Calculated properties

the gas-phase reaction AlCl2(NEtMe) → AlHCl2 + MeN=CHMe was studied in transition-state theory on ωB97M(2)//PBE0-D3(BJ) (remark: not checked against measurements; the saddle lies below the separated products), where its log10 k∞ (s⁻¹) at 200 °C equals -3.8, its log10 k∞ (s⁻¹) at 300 °C equals -0.8 and its log10 k∞ (s⁻¹) at 400 °C equals 1.3.
Y on Si's site in NiSi (Pnma) (rich limits set by the pure elements or spontaneous vacancies, ignoring other compounds) was studied in RPBE on r2SCAN geometries (remark: not checked against measurements), where its solution energy of Y under Ni-rich conditions, relative to bulk Y equals 0.12 eV and its solution energy of Y under Si-rich conditions, relative to bulk Y equals 1.05 eV.
Within DFT-r2SCAN, hexagonal Laves phase ScRu2 (remark: not checked against measurements) is found to have an open-sheet share of the Fermi surface area of 73 % and a Sh,closed/SFS (area ratio, closed hole pockets to total Fermi surface) of 26 %.
the gas-phase reaction Ge(NMe2)3 → Ge(NMe2)2 + NMe2 was studied in PBE0-D3(BJ) (remark: not checked against measurements), where its reaction enthalpy for bond cleavage at 298 K equals 104.1 kJ mol⁻¹ and its ΔS of reaction at T = 298 K and p = 1 bar equals 180 J/(mol K).
Intact adsorbed H2 on Ru(0001), with a quarter layer of O in hcp hollows (2×2) (coverage 0.99 per nm²) was studied in r2SCAN on r2SCAN+rVV10 geometries (remark: partly dissociated, with a bond stretched by over 18%), where its Φ_(surface+adsorbate) equals 5.07 eV.
Within harmonic transition-state theory on rev-vdW-DF2, CO2* → CO* + O* on Ir(111) precovered with 9.7 O/nm² (in-plane cell area 1.03 nm²) (remark: this method missed its lab check on clean surfaces' barriers; the layer rearranges into a higher form than its reference, and a lower one may exist; the search may have missed a lower arrangement of the layer) is found to have a lg(k_fwd/s⁻¹) at 200 °C of -8.6, a lg(k_fwd/s⁻¹) at 300 °C of -5.3, a lg(k_fwd/s⁻¹) at 400 °C of -3.0, a base-10 logarithm of the per-site reverse rate constant in s⁻¹ at 300 °C and unit coverages of 5.9 and a log10(sr) at 300 °C, with sr the reactive sticking coefficient without blocking by the layer of -17.5.
An In atom (bonded to 5 O; 2.92 Å from the defect) at interstitial H (charge +1; as a hydroxyl; nearest metals Ga at 2.4 Å, In at 2.5 Å, In at 2.7 Å, In at 2.9 Å and In at 3.0 Å) in non-crystalline InGaZnO4 was studied in DFT-r2SCAN (remark: not checked against measurements; a learned potential made the glass; without the cell's charged background, about 0.2 eV higher per unit of positive charge; with the core hole its sign may differ), where its initial-state chemical shift of the In 1s binding energy from its mean in the defect-free film equals 0.41 eV and its initial-state In 1s core-level binding energy shift relative to the same atom in the defect-free structure equals 0.13 eV.
Within transition-state theory on r2SCAN+rVV10, the reaction Hf(NMe2)4 → C8H23HfN4* + H* (by C-H scission; Hf(NMe2)4 = tetrakis(dimethylamido)hafnium) at a full inhibitor layer of butylamine (bound by BuNH2 → C4H10N* + ½ H2; 6.1 per nm²), less one molecule per cell, on clean (111) facet of Cu (in-plane cell area 1.48 nm², pressure of the gas 10 Pa) (remark: not checked against measurements; with estimated vibrations) is found to have a log10 of the prefactor of the reaction from the adsorbed state in s⁻¹ at 250 °C of 9.9 and a lg(k/s⁻¹) for the reaction starting from the adsorbed state, 250 °C of -15.1.
the gas-phase reaction MoCl3(NH2)2 → MoCl2(NH2)2 + Cl was studied in r2SCAN-D4//PBE0-D3(BJ), where its reaction enthalpy for bond cleavage at 298 K equals 305.9 kJ mol⁻¹.
gaseous SiHFBr2 (name: dibromofluorosilane) was studied in r2SCAN-D4//ωB97X-D3(BJ) (remark: this method's mean absolute error is over its lab check's limit), where its first vertical ionization energy equals 10.70 eV.
Within HSE06 on r2SCAN+rVV10 geometries, zinc blende Al0.75Sc0.25N with Mg on 18.8% of the cation sites and compensating vacancies on 6.25% of the N sites (stress-free, one quasi-random Al27Sc12Mg9N45 cell) (remark: not checked against measurements) is found to have an energy referenced to the wurtzite polymorph of 130.7 meV per formula unit.
Ga on C's site in 3C-SiC (F-43m) was studied in DD-RSH-CAM (remark: a charge may not be stable; this method missed its lab check), where its most positive stable charge equals 3 e.
one nitrogen atom introduced into the amorphous WN structure (averaged over structural models, half occupation of the deepest site at equilibrium with ideal-gas N2) was studied in RPBE on rescaled r2SCAN geometries (remark: not checked against measurements; a cell of the glass isn't fully settled; a learned potential made the glass), where its lg(p_gas/bar) at 25 °C equals 6.6, its lg(p_gas/bar) at 100 °C equals 7.1 and its lg(p_gas/bar) at 400 °C equals 8.0.
Within r2SCAN+rVV10, the reaction O-H* + RuO4 → O-RuO3(OH)* on amorphous Al2O3 with 7.2 OH per nm² (1.11 nm² cell) (remark: one patch of a glass that a learned potential made; other bonds change too; the slab has a lower form) is found to have a Bader charge on the reacting H atom in the transition state of 0.63 e and a Bader charge on the reacting Ru atom in the transition state of 2.43 e.
Within PBE0-D3(BJ)//ωB97X-D3(BJ), the reaction WClBr4(g) + e⁻ → WClBr3⁺(g) + Br⁻(g) + e⁻ (remark: not checked against measurements) is found to have a 0 K thermochemical threshold energy of 6.70 eV.
a single gas-phase pair of neutral Sr and Hg atoms (lowest electronic state identified) was studied in scalar-relativistic r2SCAN, where its HOMO eigenvalue at an interatomic distance of 2.4 Å equals -2.79 eV, its HOMO eigenvalue at an interatomic distance of 2.6 Å equals -3.15 eV, its HOMO eigenvalue at an interatomic distance of 2.8 Å equals -3.22 eV, its HOMO eigenvalue at an interatomic distance of 3 Å equals -3.29 eV, its HOMO eigenvalue at an interatomic distance of 3.25 Å equals -3.37 eV and its HOMO eigenvalue at an interatomic distance of 3.5 Å equals -3.43 eV.
the attack of aqueous HF2⁻ on the SiGeSn cluster model Si(SiH3)(SnH3)(OH)-SiH3 with cleavage of the Si–Si bond (plus 3 explicit H2O, etchant conc. 1 M, proceeding associatively on a path other than the lowest found) was studied in ωB97M-V/SMD//B3LYP-D4 (remark: this method missed its lab check; rough, as a constrained structure stands in for a saddle), where its Gibbs energy of activation at 25 °C taken as the largest increase from the reactants or any preceding minimum equals 84.9 kJ mol⁻¹.
A Mn(i) center in C (carbon) (#227) was studied in DFT-HSE06 (remark: a lower state may be missing; this method missed its lab check on levels), where its emission bandwidth at room temperature for hole capture by a center of charge -1 equals 0.35 eV.
Within PBE0-D3(BJ), the gas-phase reaction IrHCl2 → IrCl + HCl (remark: not checked against measurements; the saddle lies below the separated products) is found to have a Δ‡H at 298 K (one step) of 145.5 kJ mol⁻¹ and an entropy of activation at 298 K and 1 bar (one step) of 7 J/(mol K).
Within optB88-vdW//r2SCAN+rVV10, tricarbonyl(1,3-cyclohexadiene)ruthenium adsorbed on clean (110) facet of Mo (A = 1.12 nm² per cell) (remark: not checked against measurements) is found to have an adsorption energy for molecular (undissociated) adsorption, negative if favorable of -4.84 eV.
Within G₀W₀@r2SCAN + r2SCAN relaxation energies, a Ta(i) center in HfZrO4 (HZO) (#65) (remark: a lower state may be missing; spin-orbit coupling matters here, and is left out; less sure for a partly filled d or f shell; the host's gap may be too narrow; not converged with the cell's size; not checked against measurements) is found to have an E(0/-) - E_VBM of 4.64 eV.
an adsorbed O atom on Al3Sc(111) with mixed Al–Sc termination (1.1 × 10¹⁴ O atoms/cm², lowest-energy position) was studied in rev-vdW-DF2, where its vertical offset of O above the highest atoms of the clean substrate equals 0.82 Å, its O–Al nearest-neighbour distance equals 1.84 Å, its O–Sc nearest-neighbour distance equals 2.04 Å and its net Bader charge of O equals -1.62 e.
a Pbcn-phase HfO2 supercell with 12.5 Y and 6.25 Ge substituents per 100 cation sites and 3.12 charge-compensating vacancies per 100 O sites (zero pressure, one Hf26Y4Ge2O62 SQS) was studied in HSE06 on r2SCAN+rVV10 geometries (remark: not checked against measurements), where its calculated energy gap (counting any defect levels) equals 5.20 eV.
An O atom (bonded to 2 In, 1 Ga and 1 Zn at 1.86 to 2.33 Å) in amorphous In-Ga-Zn-O (In:Ga:Zn = 4:2:3) (pristine structure from quench run 3) was studied in DFT-r2SCAN (remark: such values missed their lab check; a learned potential made the glass), where its ¹⁷O C_Q equals -2.45 MHz and its ηQ equals 0.39.